compound	space group	functional	result
Ba$_{2}$RhPt$_{3}$Bi$_{4}$	P$\bar{4}$m2	r2SCAN+rVV10	Ba 5d PDOS at E$_{F}$ (states/eV/Ba atom) 0.53; Rh 4d PDOS at E$_{F}$ (states/eV/Rh atom) 1.08; Pt 5d PDOS at E$_{F}$ (states/eV/Pt atom) 0.37; Bi 6s PDOS at E$_{F}$ (states/eV/Bi atom) 0.058; Bi 6p PDOS at E$_{F}$ (states/eV/Bi atom) 0.51
CoV$_{2}$S$_{6}$	C2/m	r2SCAN+rVV10	Co 3d PDOS at E$_{F}$ (states/eV/Co atom) 0.27; V 3d PDOS at E$_{F}$ (states/eV/V atom) 0.19; S 3p PDOS at E$_{F}$ (states/eV/S atom) 0.11
Ti$_{5}$Mn$_{2}$Ga	I4/mmm	r2SCAN	Ti 3d PDOS at E$_{F}$ (states/eV/Ti atom) 0.59; Mn 3d PDOS at E$_{F}$ (states/eV/Mn atom) 0.73; Ga 4s PDOS at E$_{F}$ (states/eV/Ga atom) 0.033; Ga 4p PDOS at E$_{F}$ (states/eV/Ga atom) 0.16
B19 MoRh	-	r2SCAN	Mo 4d PDOS at E$_{F}$ (states/eV/Mo atom) 0.84; Rh 4d PDOS at E$_{F}$ (states/eV/Rh atom) 0.46